Rb2CaHgF6 in Fm-3m was studied in DFT-PBEsol, where its incompressibility equals 55 GPa.
CdIrF6 in R-3 (in the unit cell of HgIrF6) was studied in DFT (r2SCAN), where its elastic tensor component C44 equals 25.69 GPa, its largest local spin magnetic moment μ_spin equals 0.604 μB, its isotropic Poisson ratio (VRH) equals 0.273, its aggregate compressional wave velocity VP equals 2.601 km s⁻¹, its polycrystalline transverse sound velocity equals 1.454 km s⁻¹ and its Debye temperature from elastic constants equals 198.6 K.